Task: estimate the r²SCAN+rVV10 result for the (310) surface plane of Be3Se2S in #36.
Answer: surface energy 0.69 J/m²

Q: What does DFT (r2SCAN) give for Zr5CTe3 in #12?
A: The shear modulus is 40 GPa and the Young's modulus is 102 GPa.

Task: estimate the DFT (r2SCAN) result for Pr2MgNiO6 in #14 (remark: 4f moments left out).
Answer: magnetic moment 0.00 μB per atom

Task: estimate the DFT (r2SCAN) result for Ho3Cu3AlSi2 in #189.
Answer: density 7.88 g/cm³, energy above competing phases 66 meV/atom and states at Fermi level 0.36 per eV per atom